KSmO2 (R-3m): calculated and measured properties

Density. Measurements give 5.45 g/cm³ (α-NaFeO2 type, X-ray density) and 5.43 g/cm³ (α-NaFeO2 type, powder, directly measured, not X-ray density). Calculations give 5.44 g/cm³ with r2SCAN+rVV10, 5.548 g/cm³ with PBEsol, 5.39 g/cm³ with r2SCAN and 5.37 g/cm³ with HSE06.

Lattice constant a. Experiment gives 3.55 Å (α-NaFeO2 type, X-ray powder diffraction). Calculations give 3.532 Å with PBEsol.

Lattice constant c. In the lab it is 18.55 Å (α-NaFeO2 type, X-ray powder diffraction). Calculations give 18.4 Å with PBEsol.